Simulation summary

cubic Na$_{10}$SrSn$_{12}$ (I-43m), neutral sodium-on-tin antisite defect (Na$_{\mathrm{Sn}}$), 46-atom supercell / DD-PBE0 (remark: doubtful: the result may have an error that comes from the set-up or the analysis) / maximum site-projected spin moment 0.088 μ_B
Ruddlesden–Popper Sr$_3$Ti$_2$O$_7$, molybdenum replacing strontium (Mo$_{\mathrm{Sr}}$) (12-fold site), with 16.7% molybdenum / DFT (PBEsol) (remark: doubtful: two programs disagree under PBEsol) / maximum site-projected spin moment 1.119 μ_B
trigonal Cs$_6$OTe$_2$ (P-3), antimony replacing tellurium (Sb$_{\mathrm{Te}}$), substitution level 1/6 / r2SCAN meta-GGA / maximum site-projected spin moment 0.286 μ_B
cubic K$_2$NaCrH$_6$ (Fm-3m), neutral chromium interstitial (Cr$_{\mathrm{i}}$), 30-atom supercell / HSE06 hybrid DFT / maximum site-projected spin moment 4.108 μ_B
rhombohedral In$_3$GaP$_4$ (R3m), neutral vacancy on the phosphorus sublattice (V$_{\mathrm{P}}$) (site 3 of 8), 48-atom supercell / DFT (PBEsol) / maximum site-projected spin moment 0.077 μ_B
triclinic CuCo$_2$As$_2$O$_8$ (P-1), (001) slab, 6.2 Å thick / HSE06 hybrid DFT / maximum site-projected spin moment 2.631 μ_B
Cs₂RuF₂I₃Br (Fmm2) / optB88-vdW / maximum site-projected spin moment 1.486 μ_B
monoclinic Ca$_2$RuIrO$_6$ (C2/m) / M06-SX (remark: doubtful) / maximum site-projected spin moment 1.629 μ_B